aqueous cleavage of the Sb-O bond of Sb(OH)2-OSb(OH)2 (a cluster model of the native oxide of a III-V compound of Sb) by acid hydrolysis with H3O⁺, associative alternative to the lowest reaction path identified, at 1 M etchant with 3 more explicit waters | r2SCAN-D4/SMD//B3LYP-D4 (remark: this method missed its lab check; rough, as a constrained structure stands in for a saddle; probably too high, as the hydronium must stay beside the bond) | Gibbs free energy barrier at 25 °C (largest rise from the reactants or any preceding minimum): 20.7 kJ/mol
cleavage of the Si–Si bond in the Si cluster model SiH2(OH)-SiH(SiH3)2 by aqueous F⁻, 1 M etchant, 3 more waters treated explicitly, associative channel | r2SCAN-D4/SMD//B3LYP-D4 (remark: this method missed its lab check) | Gibbs free energy barrier at 25 °C (largest rise from the reactants or any preceding minimum): 34.9 kJ/mol | log10 of the per-bond transition state theory rate in s⁻¹ at 25 °C in 1 M etchant: 6.7
aqueous cleavage of the Si-N bond of Si(SiH3)2(NH2)-NHSiH3 (a cluster model of silicon-rich nitride) by acid hydrolysis with H3O⁺, 1 M etchant, 3 more waters treated explicitly, associative channel | PBE0-D3(BJ)/SMD//B3LYP-D4 (remark: this method missed its lab check; ωB97M-V's Si-N barriers are far below those from measured etch rates) | Gibbs free energy barrier at 25 °C (largest rise from the reactants or any preceding minimum): 28.2 kJ/mol | log10 of the per-bond transition state theory rate in s⁻¹ at 25 °C in 1 M etchant: 7.9
the aqueous cleavage of the Si-O bond of Si(OH)3-OGa(OH)2(H2O) (a cluster model of a silicate of Ga) by water (helped by H3PO4), 3 further explicit waters, etchant at 1 mol/L, an alternative to the lowest path found, associative path | PBE0-D3(BJ)/SMD//B3LYP-D4 (remark: this method missed its lab check; the metal has fewer neighbors than in many solids, so may react far more easily than its film; the metal may hold too few waters; forms with a further bridge, which can be much lower, were left out) | Gibbs free energy barrier at 25 °C (largest rise from the reactants or any preceding minimum): 81.5 kJ/mol
F⁻-promoted hydrolytic rupture of the silicon–silicon bond in a Si(SiH3)F2-SiH3 cluster representing silicon in aqueous medium, 1 M etchant, 3 more waters treated explicitly, associative channel | LC-ωPBE-D3(BJ)/SMD//B3LYP-D4 (remark: this method missed its lab check) | effective activation Gibbs energy at 25 °C (maximum rise above the lowest preceding minimum, reactants and off-path minima included): 82.9 kJ/mol | log10 of the per-bond transition state theory rate in s⁻¹ at 25 °C in 1 M etchant: -1.7
breaking of the gallium–oxygen bond by HF in water in the Ga(OH)2(H2O)–OIn(OH)2(H2O) cluster model of indium, gallium, zinc or tin oxide (for example IGZO or ITO), extra explicit waters: 3, etchant: 1 M, path: new group binds to the metal first | LC-ωPBE-D3(BJ)/SMD//B3LYP-D4 (remark: this method missed its lab check; the metal has fewer neighbors than in many solids, so may react far more easily than its film; the metal may hold too few waters; ωB97M-V's barriers on metals are below measured ones; forms with a further bridge, which can be much lower, were left out) | Gibbs free energy barrier at 25 °C (largest rise from the reactants or any preceding minimum): 31.9 kJ/mol | log10 of the per-bond transition state theory rate in s⁻¹ at 25 °C in 1 M etchant: 7.2
the aqueous cleavage of the Si-Si bond of Si(SiH3)2(OH)-SiH3 (a cluster model of silicon) by F⁻, no further explicit waters, etchant at 1 mol/L, associative path | ωB97M-V/SMD//B3LYP-D4 (remark: this method missed its lab check; with so few waters the separated reactants lie too high, so the etchant seems too reactive) | Gibbs free energy barrier at 25 °C (largest rise from the reactants or any preceding minimum): 27.8 kJ/mol | log10 of the per-bond transition state theory rate in s⁻¹ at 25 °C in 1 M etchant: 7.9
HF-mediated hydrolysis of the Si–Br bond on halogen-etched silicon in aqueous media (cluster model: SiH2(SiH3)–Br), 1 M etchant, 3 more waters treated explicitly, associative channel | ωB97M-V/C-PCM//B3LYP-D4 (remark: this method missed its lab check; rough, as its top isn't a saddle) | effective activation Gibbs energy at 25 °C (maximum rise above the lowest preceding minimum, reactants and off-path minima included): 41.7 kJ/mol | log10 of the per-bond transition state theory rate in s⁻¹ at 25 °C in 1 M etchant: 5.5
aqueous-phase HF2⁻ attack cleaving the Si–O linkage of a SiF3-OAs(OH)2 cluster representing arsenic-doped oxide, 1 M etchant, 3 more waters treated explicitly, associative channel | ωB97M-V/SMD//B3LYP-D4 (remark: this method missed its lab check) | Gibbs free energy barrier at 25 °C (largest rise from the reactants or any preceding minimum): 29.9 kJ/mol | log10 of the per-bond transition state theory rate in s⁻¹ at 25 °C in 1 M etchant: 7.6 | log_10 of the per-bond second-order Eyring rate constant (M⁻¹ s⁻¹) at 25 °C in the dilute limit: 7.6
aqueous cleavage of the Si-N bond of SiH-NH at a corner of the cage Si4(NH)6, whose other corners bear H (a cluster model of silicon nitride) by water, extra explicit H2O: 3, medium: pure water, mechanism: associative | r2SCAN-D4/SMD//B3LYP-D4 (remark: this method missed its lab check; ωB97M-V's Si-N barriers are far below those from measured etch rates) | Gibbs free energy barrier at 25 °C (largest rise from the reactants or any preceding minimum): 70.6 kJ/mol | log10 of the Eyring rate constant per bond (s⁻¹) in pure water at 25 °C: 0.4
Si-H bond cleavage in SiH(GeH3)2-H (SiGe cluster model) by aqueous HF, extra explicit waters: 3, etchant: 1 M, mechanism: direct (no adduct), path: alternative to the lowest found | ωB97M-V/SMD//B3LYP-D4 (remark: this method missed its lab check) | Gibbs free energy barrier at 25 °C (largest rise from the reactants or any preceding minimum): 93.5 kJ/mol
the aqueous cleavage of the Si-O bond of Si(CH3)-O at a corner of the cage Si4O6, whose other corners bear H (a cluster model of a low-k organosilicate) by water (helped by H3PO4), 3 further explicit waters, etchant at 1 mol/L, an alternative to the lowest path found, associative path | LC-ωPBE-D3(BJ)/SMD//B3LYP-D4 (remark: this method missed its lab check) | Gibbs free energy barrier at 25 °C (largest rise from the reactants or any preceding minimum): 71.2 kJ/mol
the aqueous cleavage of the B-O bond of B(OH)2-OSi(OH)3 (a cluster model of borosilicate glass) by water (helped by H2SO4), 3 further explicit waters, etchant at 1 mol/L, its parts already together, an alternative to the lowest path found, associative path | PBE0-D3(BJ)/SMD//B3LYP-D4 (remark: this method missed its lab check) | Gibbs free energy barrier at 25 °C (largest rise from the reactants or any preceding minimum): 55.5 kJ/mol
Ge-Ge bond cleavage by F⁻ in the germanium cluster model GeH(OH)2-GeH3 in water, 1 M etchant, 3 more waters treated explicitly, associative channel | r2SCAN-D4/SMD//B3LYP-D4 (remark: this method missed its lab check; ωB97M-V's barriers for Ge and SiGe are far above those from measured etch rates) | Gibbs free energy barrier at 25 °C (largest rise from the reactants or any preceding minimum): 106.8 kJ/mol | log10 of the per-bond transition state theory rate in s⁻¹ at 25 °C in 1 M etchant: -5.9
Si–O bond cleavage in the borosilicate glass cluster model SiF3–OB(OH)3⁻ by aqueous OH⁻, associative alternative to the lowest reaction path identified, at 1 M etchant with 3 more explicit waters | LC-ωPBE-D3(BJ)/SMD//B3LYP-D4 (remark: this method missed its lab check; continuum solvation is poor at so high a charge) | Gibbs free energy barrier at 25 °C (largest rise from the reactants or any preceding minimum): 63.4 kJ/mol
Si–Si oxidation in Si(SiH3)2(OH)–SiH3 (Si cluster model) by CH3COOOH(aq), 3 extra explicit H2O, [etchant] = 1 M, multistep oxidation pathway | DLPNO-CCSD(T)/CBS//B3LYP-D4 plus ωB97M-V/SMD solvation (remark: this method missed its lab check) | Gibbs free energy barrier at 25 °C (largest rise from the reactants or any preceding minimum): 98.8 kJ/mol | log10 of the per-bond transition state theory rate in s⁻¹ at 25 °C in 1 M etchant: -4.5
Si–C bond-breaking reaction between H2O and the organosilicate low-k model compound SiF3-CH3 in the aqueous phase, extra explicit H2O: 3, medium: pure water, mechanism: associative | r2SCAN-D4/SMD//B3LYP-D4 (remark: this method missed its lab check) | Gibbs free energy barrier at 25 °C (largest rise from the reactants or any preceding minimum): 134.0 kJ/mol | log10 of the Eyring rate constant per bond (s⁻¹) in pure water at 25 °C: -10.7
aqueous cleavage of the Al-O bond of Al(OH)2(H2O)-OSi(OH)3 (a cluster model of a silicate of Al) by HF2⁻ with NH4⁺, 3 additional explicit water molecules, 1 M preassociated etchant, incoming ligand binds to the metal first | ωB97M-V/SMD//B3LYP-D4 (remark: this method missed its lab check; the metal has fewer neighbors than in many solids, so may react far more easily than its film; the metal may hold too few waters; ωB97M-V's barriers on metals are below measured ones; forms with a further bridge, which can be much lower, were left out) | Gibbs free energy barrier at 25 °C (largest rise from the reactants or any preceding minimum): 57.6 kJ/mol | log10 of the pseudo-first-order Eyring rate constant per bond in s⁻¹ at 25 °C and 1 mol/L preassociated etchant: 2.7
the aqueous cleavage of the Al-O bond of [Al(OH)3-OSi(OH)3]⁻ (a cluster model of a silicate of Al) by HCl, 3 further explicit waters, etchant at 1 mol/L, its parts already together, a path on which the metal first binds the new group | r2SCAN-D4/SMD//B3LYP-D4 (remark: this method missed its lab check; the metal has fewer neighbors than in many solids, so may react far more easily than its film; the metal may hold too few waters; ωB97M-V's barriers on metals are below measured ones; forms with a further bridge, which can be much lower, were left out) | Gibbs free energy barrier at 25 °C (largest rise from the reactants or any preceding minimum): 53.1 kJ/mol | log10 of the pseudo-first-order Eyring rate constant per bond in s⁻¹ at 25 °C and 1 mol/L preassociated etchant: 3.5
aqueous Si(OH)3-CH2SiH3 + HF2⁻ reaction (Si-C bond broken, SiC or SiCO cluster model), 1 further explicit water, etchant at 1 mol/L, associative path | r2SCAN-D4/SMD//B3LYP-D4 (remark: this method missed its lab check; B3LYP-D4 and ωB97M-V disagree, so the saddle may be misplaced; with so few waters the separated reactants lie too high, so the etchant seems too reactive) | Gibbs free energy barrier at 25 °C (largest rise from the reactants or any preceding minimum): 122.9 kJ/mol | log10 of the per-bond transition state theory rate in s⁻¹ at 25 °C in 1 M etchant: -8.7
Si–N bond cleavage in SiH3–NHSiH3 (cluster model of H-rich nitride or polysilazane) by HF in aqueous solution, 1 M etchant, 3 more waters treated explicitly, associative channel | PBE0-D3(BJ)/SMD//B3LYP-D4 (remark: this method missed its lab check; ωB97M-V's Si-N barriers are far below those from measured etch rates) | Gibbs free energy barrier at 25 °C (largest rise from the reactants or any preceding minimum): 59.4 kJ/mol | log10 of the per-bond transition state theory rate in s⁻¹ at 25 °C in 1 M etchant: 2.4
the aqueous cleavage of the Si-Si bond of Si(OH)3-SiH3 (a cluster model of silicon) by OH⁻, 2 further explicit waters, etchant at 1 mol/L, associative path | PBE0-D3(BJ)/SMD//B3LYP-D4 (remark: this method missed its lab check) | Gibbs free energy barrier at 25 °C (largest rise from the reactants or any preceding minimum): 52.8 kJ/mol | log10 of the per-bond transition state theory rate in s⁻¹ at 25 °C in 1 M etchant: 3.5
neutral hydrolysis of the Si-O bond in the silicon oxynitride cluster model Si(NHSiH3)(OSiH3)(OH)-OSiH3 in water, extra explicit H2O: 3, medium: pure water, mechanism: associative | ωB97M-V/C-PCM//B3LYP-D4 (remark: this method missed its lab check) | Gibbs free energy barrier at 25 °C (largest rise from the reactants or any preceding minimum): 91.6 kJ/mol | log10 of the Eyring rate constant per bond (s⁻¹) in pure water at 25 °C: -3.3
Si-N bond breaking by acid hydrolysis (H3O⁺ in water, Si3N4 cluster model Si(OH)3-NH2), 1 M etchant, 6 more waters treated explicitly, associative channel | LC-ωPBE-D3(BJ)/SMD//B3LYP-D4 (remark: this method missed its lab check; ωB97M-V's Si-N barriers are far below those from measured etch rates) | Gibbs free energy barrier at 25 °C (largest rise from the reactants or any preceding minimum): 30.5 kJ/mol | log10 of the per-bond transition state theory rate in s⁻¹ at 25 °C in 1 M etchant: 7.4
Si-N hydrolysis in Si(NH2)3-NHSiH3 (SiN cluster model, aqueous, F⁻-assisted), 1 M etchant, 3 more waters treated explicitly, associative channel | r2SCAN-D4/SMD//B3LYP-D4 (remark: this method missed its lab check; ωB97M-V's Si-N barriers are far below those from measured etch rates) | Gibbs free energy barrier at 25 °C (largest rise from the reactants or any preceding minimum): 69.7 kJ/mol | log10 of the per-bond transition state theory rate in s⁻¹ at 25 °C in 1 M etchant: 0.6
the aqueous cleavage of the Sn-O bond of Sn(CH3)(OH)2-OSn(OH)2CH3 (a cluster model of a tin-oxo resist) by water, 3 further explicit waters, in pure water, hydrolysis | ωB97M-V/C-PCM//B3LYP-D4 (remark: this method missed its lab check; the metal has fewer neighbors than in many solids, so may react far more easily than its film; the metal may hold too few waters; ωB97M-V's barriers on metals are below measured ones; forms with a further bridge, which can be much lower, were left out) | Gibbs free energy barrier at 25 °C (largest rise from the reactants or any preceding minimum): 19.7 kJ/mol | log10 of the Eyring rate constant per bond (s⁻¹) in pure water at 25 °C: 9.3
Si–O bond cleavage in Si(OH)3-OSiH3 (a cluster model of SiO2) by NH3 in aqueous solution, 1 M etchant, 3 more waters treated explicitly, associative channel | ωB97M-V/SMD//B3LYP-D4 (remark: this method missed its lab check) | Gibbs free energy barrier at 25 °C (largest rise from the reactants or any preceding minimum): 114.7 kJ/mol | log10 of the per-bond transition state theory rate in s⁻¹ at 25 °C in 1 M etchant: -7.3 | log_10 of the per-bond second-order Eyring rate constant (M⁻¹ s⁻¹) at 25 °C in the dilute limit: -7.3
the aqueous cleavage of the Si-Si bond of SiH3-SiH3 (a cluster model of silicon) by HF with HCl, 3 further explicit waters, etchant at 1 mol/L, its parts already together, direct path with no adduct | ωB97M-V/SMD//B3LYP-D4 (remark: this method missed its lab check) | Gibbs free energy barrier at 25 °C (largest rise from the reactants or any preceding minimum): 114.4 kJ/mol | log10 of the pseudo-first-order Eyring rate constant per bond in s⁻¹ at 25 °C and 1 mol/L preassociated etchant: -7.3
the aqueous oxidation of the Si-Si bond of Si(SiH3)3-SiH3 (a cluster model of silicon) by HO2⁻, 3 further explicit waters, etchant at 1 mol/L, multistep oxidation | r2SCAN-D4/SMD//B3LYP-D4 (remark: this method missed its lab check) | Gibbs free energy barrier at 25 °C (largest rise from the reactants or any preceding minimum): 40.6 kJ/mol | log10 of the per-bond transition state theory rate in s⁻¹ at 25 °C in 1 M etchant: 5.7
aqueous-phase F⁻ attack that cleaves the Si–N bond of the SiN_x model cluster Si(OH)3-NHSiH3, 1 M etchant, 3 more waters treated explicitly, associative channel | r2SCAN-D4/SMD//B3LYP-D4 (remark: this method missed its lab check; ωB97M-V's Si-N barriers are far below those from measured etch rates) | Gibbs free energy barrier at 25 °C (largest rise from the reactants or any preceding minimum): 48.3 kJ/mol | log10 of the per-bond transition state theory rate in s⁻¹ at 25 °C in 1 M etchant: 4.3
the aqueous cleavage of the Ge-Ge bond of GeH(GeH3)(OH)-GeH3 (a cluster model of germanium) by HF2⁻, 3 further explicit waters, etchant at 1 mol/L, direct path with no adduct | LC-ωPBE-D3(BJ)/SMD//B3LYP-D4 (remark: this method missed its lab check; ωB97M-V's barriers for Ge and SiGe are far above those from measured etch rates) | Gibbs free energy barrier at 25 °C (largest rise from the reactants or any preceding minimum): 136.8 kJ/mol | log10 of the per-bond transition state theory rate in s⁻¹ at 25 °C in 1 M etchant: -11.2
Si–N bond-breaking reaction between H3PO4 and Si(NH2)2F-NHSiH3 (silicon nitride in the cluster approximation) under aqueous conditions, 1 M etchant, 4 more waters treated explicitly, associative channel | LC-ωPBE-D3(BJ)/SMD//B3LYP-D4 (remark: this method missed its lab check; probably overstates the barrier, as another protonated group would leave first; ωB97M-V's Si-N barriers are far below those from measured etch rates) | Gibbs free energy barrier at 25 °C (largest rise from the reactants or any preceding minimum): 43.9 kJ/mol | log10 of the per-bond transition state theory rate in s⁻¹ at 25 °C in 1 M etchant: 5.1